Computed values

formula; space group; case; functional; remark; result
tetragonal Hf₂RuSi₂; P4/mbm, no. 127; point defect Ru_Si⁰, 30-atom cell; r2SCAN meta-GGA; -; near-Fermi-level density of states (DOS, window half-width ≈ 0.4 eV) 0.424 states/eV per atom
trigonal SrCa₂N₂; P3̄m1, no. 164; (112̄0) surface, 5.9 Å film; PBEsol+D3; -; electron affinity χ 1.50 eV
tetragonal Au₂Zn₂In; P4/mbm, no. 127; point defect V_In⁰, 30-atom cell; r2SCAN+D3(BJ); -; near-Fermi-level density of states (DOS, window half-width ≈ 0.4 eV) 0.284 states/eV per atom
TaMnPd6; P4/mmm; Ti substituting for Ta, 1 in 4; DFT (PBEsol); -; "near-Fermi-level density of states (DOS, window half-width ≈ 0.4 eV) 0.530 states/eV per atom; spin polarization around the Fermi energy 21.73 %; total spin magnetic moment of the cell 17.71 Bohr magnetons; maximum local spin moment 4.026 Bohr magnetons"
MgHg6Te7; Cm; Se substituting for Te (site 7 of 7), 1 in 21; PET-OMAD-S (machine-learned potential); -; ΔE_sub -0.09 eV
TiIr2Al8; Immm; Pb substituting for Al (next to 7 Al, 3 Ir and 1 Ti), 4.17% Pb; rVV10; doubtful: the average over energy may be far from the value at the Fermi level itself, and can even change the other way; near-Fermi-level density of states (DOS, window half-width ≈ 0.4 eV) 0.299 states/eV per atom
tetragonal ScAgTe₂; P4̄2₁m, no. 113; (001) surface, 4.6 Å film; PET-OMat-S+D3(BJ) (machine-learned potential); -; surface energy σ 0.39 J/m2
HfZr2N; Cmc21; -; DFT (PBEsol); -; "near-Fermi-level density of states (DOS, window half-width ≈ 0.2 eV) 0.665 states/eV per atom; G_VRH 74.92 GPa; Young's modulus (Voigt–Reuss–Hill average) 191.1 GPa; polycrystalline Poisson's ratio ν (Hill average) 0.276; longitudinal wave speed cL in a polycrystal 5.191 km s⁻¹; transverse acoustic velocity vT in polycrystalline form 2.890 km s⁻¹"
hexagonal Hf₃Ta₂Ga₃; P6₃/mcm, no. 193; -; DFT-LDA; -; near-Fermi-level density of states (DOS, window half-width ≈ 0.4 eV) 0.594 states/eV per atom
triclinic SnSbTe₃; P1̄, no. 2; point defect Te_Sn⁰, 30-atom cell; r2SCAN+rVV10; -; near-Fermi-level density of states (DOS, window half-width ≈ 0.4 eV) 0.362 states/eV per atom
tetragonal Hf₅Ru₄In; P4/mmm, no. 123; (110) surface, 9.0 Å film; SCAN+rVV10; -; work function φ 4.45 eV
orthorhombic Fe₃Co₂NiGe₃; Amm2, no. 38; -; HSE06 hybrid DFT; -; calculated band gap 0.00 eV